We ran transition-state theory on r2SCAN+rVV10 (no better than guessing on published processes) on the initial uptake of SiHCl3 with no inhibitor on dimerized Si(100) (2×1) with one Si-H bond on every dimer atom vs. a-SiO2 with [OH] = 4.1 nm⁻² (precursor partial pressure 10 Pa) (remark: this method missed its lab check on sticking probabilities; first steps on ideal surfaces, not a film's selectivity; one patch of a glass that a learned potential made; the limits are for a further step that takes 1 s or no time; the slab has a lower form; this approach missed its lab check on selectivity) and found that its decadic logarithm of the rate of uptake on H-terminated Si normalised to that on SiO2 (lower bound, 400 °C) is -9.0, its decadic logarithm of the rate of uptake on H-terminated Si normalised to that on SiO2 (lower bound, 500 °C) is -7.5, its decadic logarithm of the rate of uptake on H-terminated Si normalised to that on SiO2 (lower bound, 600 °C) is -6.4, its upper bound on log10 of the ratio of the uptake rate on H-terminated Si to that on SiO2 at 400 °C is -6.6, its upper bound on log10 of the ratio of the uptake rate on H-terminated Si to that on SiO2 at 500 °C is -5.5 and its upper bound on log10 of the ratio of the uptake rate on H-terminated Si to that on SiO2 at 600 °C is -4.6.